TiPtSi (No. 62), neutral Ti monovacancy (V_{Ti}), 24-atom supercell, referenced to the pure elements / r²SCAN / energy of formation 3.10 eV